Simulation summary

| compound | space group | theory | remark | net spin moment [μB/atom] |
|---|---|---|---|---|
| Ca2Ni6P5 | I4/mmm | r2SCAN | - | 0.00 |
| ZnCrO(AsO4) | C2/c | r2SCAN+U | - | 0.00 |
| cubic CaGd₂O₄ | #227 | r2SCAN | - | 0.00 |
| tetragonal Ag₂BeSnTe₄ | #82 | HSEsol | - | 0.00 |
| tetragonal Ag₄F₅Li | #79 | r2SCAN | - | 0.00 |
| B18H16S2 | P21/c | r2SCAN | - | 0.00 |
| tetragonal SiTc₂ | #139 | r2SCAN | - | 0.00 |
| monoclinic Fe₂Ge₄Ho₃ | #12 | r2SCAN | 4f moments left out | 0.00 |
| Y6Co2Ga | Immm | r2SCAN | the magnetic order is undecided | 0.00 |
| orthorhombic Pb₃Ti₅ | #63 | r2SCAN | - | 0.00 |
| RbNaS | P4/nmm | r2SCAN | - | 0.00 |
| Sn5S6 | C2/m | r2SCAN | - | 0.00 |
| orthorhombic Co₁₄FeGa | #65 | r2SCAN | - | 1.82 |
| rhombohedral InS₂Tl | #166 | r2SCAN | - | 0.00 |
| tetragonal Ba₃O₅V | #140 | r2SCAN+U | the magnetic order is undecided | 0.00 |
| triclinic C₂Cl₆S₇ | #2 | r2SCAN+rVV10 | - | 0.00 |